DFT results

We ran PBEsol+DMFT on the (001) facet of Pt5Ni4 (space group C2/m, #12) (7.6 Å slab) and found that its long-time d-shell moment in the paramagnet (maximum over sites) is 0.586 Bohr magnetons, its largest equal-time local magnetic moment of any d shell is 1.071 Bohr magnetons and its quasiparticle mass enhancement 1/Z is 1.821.
We ran rev-vdW-DF2 on the neutral Sr vacancy (V_Sr) (9-fold site) in Sr6AuN (space group C2/m, #12) (32-atom simulation cell) and found that its average DOS within approximately ±0.4 eV of the Fermi level is 0.791 states/eV per atom.